Calculations on interstitial Si in Ta3Al2N (space group P4132) with r2SCAN meta-GGA yield a Δμ_tot of the cell upon incorporation of a single Si atom of 0.00 μ_B. Calculations on Siᵢ in N₈Y₅Zr₃ (space group R-3m) with r2SCAN meta-GGA yield a Δμ_tot of the cell upon incorporation of a single Si atom of 0.00 μ_B. With r2SCAN meta-GGA, we obtain for interstitial Si in Zr3PbO (space group Cmcm) a Δμ_tot of the cell upon incorporation of a single Si atom of 0.00 μ_B. With r2SCAN+U, we obtain for Siᵢ in La₉Ni₅O₁₉ (space group Fmm2) a Δμ_tot of the cell upon incorporation of a single Si atom of 2 μ_B.